Calculated properties

* tetragonal (P42/nmc) HfO2 with C on 1.56% of the anion sites and compensating vacancies on 1.56% of the O sites, stress-free, Hf32CO62 cell: r2SCAN+rVV10 (remark: the tetragonal cell is distorted, and is tetragonal only on average; the atoms moved further after the cell was relaxed, which leaves some stress) effective coordination of Hf atoms 6.5, mean bond length around Hf 2.129 Å, effective coordination of O atoms 3.3, mean bond length around O 2.131 Å, effective coordination of C atoms 4.0, mean bond length around C 2.148 Å
* polar o-phase of Hf$_{0.5}$Zr$_{0.5}$O$_2$ (Pca2₁), -3% biaxial strain relative to the polar phase's (101) plane, lowest-energy orientation for this phase, one Hf$_{16}$Zr$_{16}$O$_{64}$ SQS cell: r2SCAN+rVV10 effective coordination of Hf atoms 6.7, mean bond length around Hf 2.110 Å, effective coordination of Zr atoms 6.8, mean bond length around Zr 2.123 Å, effective coordination of O atoms 3.4, mean bond length around O 2.115 Å